First-principles data

Q: What does r2SCAN give for H interstitial near the Si(111) interface with Si3N4 (3.1 Å into a-Si3N4 from interface 2, 2 Si neighbours at q = +1, 1 Si neighbours at q = -1, EF = E_VBM(Si), vs. H2 molecules) (remark: one site in one model; includes a wider rearrangement of the stack; not converged with the cell's size; not checked against measurements)?
A: The formation energy (charge +1) is -2.15 eV.

Task: estimate the optB88-vdW//rev-vdW-DF2 result for H adatom on Co/Si-terminated CoSi(100) with 3.4 CO per nm² preadsorbed (in-plane cell area 1.17 nm²) (remark: the same calculation in rev-vdW-DF2 missed its lab check on clean surfaces).
Answer: formation energy (against H2(g)) -0.20 eV and change in adsorption energy from the clean surface (positive if weaker) 0.00 eV